First-principles data

1. Pca21-phase ZrO2 containing Ge on 12.5% of the cation sites, the dopants grouped on adjacent sites, relaxed lattice, Zr28Ge4O64 simulation cell: r2SCAN+rVV10 density 5.988 g/cm^3, effective frequency of the polar phonons 288 cm^-1
2. wurtzite Al0.67Sc0.33N alloyed with Y at 8.33% of the cation sites, (0001) film, +2% epitaxial strain, one Al28Sc16Y4N48 SQS supercell: r2SCAN+rVV10 density 3.563 g/cm^3, effective polar phonon frequency (⊥ c) 565 cm^-1, effective polar phonon frequency along c 423 cm^-1
3. ZrO2 with the monoclinic P21/c structure, Y acceptors on 6.25% of the cation sublattice, O-site vacancies (1.56%) providing charge compensation, in-plane cell vectors of the polar phase's (001) plane scaled by -1% biaxial strain, own orientation of lowest energy, one special quasi-random Zr30Y2O63 cell: r2SCAN+rVV10 density 5.848 g/cm^3, effective frequency of the polar phonons 357 cm^-1
4. monoclinic HfO2 (P21/c), pinned to the (011) surface mesh of the polar phase at -3% biaxial strain, own lowest-energy film orientation: r2SCAN+rVV10 density 10.090 g/cm^3, effective frequency of the polar phonons 332 cm^-1
5. solid Ti(C12H26N2O2)(OiPr)2 (C12H26N2O2 has SMILES CN(CCN(C)CC(C)(C)[O-])CC(C)(C)[O-]), molecular solid crystallizing in P-1, primitive cell containing 2 formula units: rev-vdW-DF2 density 1.192 g/cm^3
6. Hf0.5Zr0.5O2 with the monoclinic P21/c structure, Al acceptors on 6.25% of the cation sublattice, O-site vacancies (1.56%) providing charge compensation, in-plane cell vectors of the polar phase's (111) plane scaled by -2% biaxial strain, own orientation of lowest energy, one special quasi-random Hf15Zr15Al2O63 cell: r2SCAN+rVV10 (remark: the monoclinic phase is strongly distorted) density 7.774 g/cm^3, effective frequency of the polar phonons 311 cm^-1
7. HfO2 in the polar orthorhombic Pca2₁ phase with Al on 12.5% of the cation sublattice, layered by filling adjacent cation planes ⊥ b in turn, and charge-compensating vacancies on 3.12% of O sites, relaxed lattice, Hf28Al4O62 simulation cell: r2SCAN+rVV10 density 9.724 g/cm^3, effective frequency of the polar phonons 298 cm^-1
8. polar orthorhombic (Pca21) HfO2 with Sn on 12.5% of the cation sites, stress-free, one quasi-random Hf28Sn4O64 cell: r2SCAN+rVV10 density 10.166 g/cm^3, effective frequency of the polar phonons 306 cm^-1
9. titanium disilicide [Fddd], B randomly substituted for Si, defect-to-lattice-site ratio 11.9:100, corresponding to 18% of the silicon positions: PBEsol density 4.11 g/cm^3, volumetric strain with respect to the ideal crystal with an equal number of sites (error bar of at least 0.5 percentage points) -4.3 %
10. polar o-ZrO2 with 6.25% of the cations replaced by In and 1.56% of the O sites left vacant as compensation, (001) film, +2% epitaxial strain, one Zr30In2O63 SQS supercell: r2SCAN+rVV10 density 5.889 g/cm^3, effective frequency of the polar phonons 282 cm^-1
11. monoclinic (P21/c) ZrO2 with Mg on 6.25% of the cation sites and compensating vacancies on 3.12% of the O sites, clamped to the polar phase's (001) plane at 0% biaxial strain, in its own lowest orientation, one quasi-random Zr30Mg2O62 cell: r2SCAN+rVV10 density 5.636 g/cm^3, effective frequency of the polar phonons 351 cm^-1
12. Mo-doped polar orthorhombic (Pca2_1) HfO2 with Mo on 6.25% of the cation sites and compensating vacancies on 3.12% of the cation sites, zero external stress, random alloy modelled by one Hf29Mo2O64 SQS: r2SCAN+rVV10 density 10.074 g/cm^3, effective frequency of the polar phonons 299 cm^-1
13. organosilicate glass (SiCOH) with one methyl group to each Si: r2SCAN+rVV10 (remark: the glass is a bond-switching model) density 1.50 g/cm^3
14. NiSi [Pnma], randomly placed B atoms on Si sites, 3.1 per 100 lattice sites, or 6% of the Si sites: PBEsol density 6.12 g/cm^3, volumetric strain with respect to the ideal crystal with an equal number of sites (error bar of at least 0.5 percentage points) -1.8 %
15. charge-compensated Pr-doped tetragonal HfO2 (P42/nmc) with Pr on 6.25% of cation sites and vacancies on 1.56% of O sites, zero external stress, random alloy modelled by one Hf30Pr2O63 SQS: r2SCAN+rVV10 (remark: the tetragonal cell is distorted, and is tetragonal only on average) density 10.239 g/cm^3
16. polar orthorhombic (Pca21) HfO2 with Si on 3.12% of the cation sites and uncompensated vacancies on 3.12% of the O sites, stress-free, one quasi-random Hf31SiO62 cell: r2SCAN+rVV10 density 10.402 g/cm^3, effective frequency of the polar phonons 313 cm^-1